First-principles data

With r2SCAN meta-GGA, we obtain for NaAlPb2O6 [R3] an electron effective mass m* of 0.28 m0.
Calculations on NbPt3 [Pm-3m] with SCAN yield a formation energy per atom of -0.65 eV/atom.
With mTASK, we obtain for Ag3SbSe3 [R3c] a hole conductivity effective mass (directional harmonic mean) of 0.459 m0.
Calculations on In2GeF4 [I4/mmm] with HSEsol+SOC yield a calculated band gap Eg of 1.66 eV.